Computed values

At the r2SCAN level, La2BiO2 (space group I4/mmm) shows a volume of 23.7 Å³ per atom.
At the HSEsol level, Rb2Te5 (space group C2/m) shows a calculated band gap of 0.83 eV.
At the HSE06 level, In2MoO6 (space group P42/mnm) shows a calculated band gap of 2.33 eV.
According to PBE0, cubic perovskite strontium zirconium trioxide has an electronic permittivity of 3.97, a lowest optical vibration at Γ of -62 cm⁻¹ and a highest vibration at Γ, with the longitudinal shift of 771 cm⁻¹.
At the r2SCAN level, PrZrN2 (space group R-3m) (remark: 4f levels left out) shows a calculated band gap of 0.00 eV.
At the r2SCAN level, a Ta3B2(111) slab (space group P4/mbm) shows a surface energy of 3.47 J/m².
According to r2SCAN, the (023) surface of La2W3O12 (space group C2/c) has a surface energy of 0.62 J/m².
At the r2SCAN level, InTa2Se4 (space group P-6m2) shows an energy of formation of -0.81 eV per atom.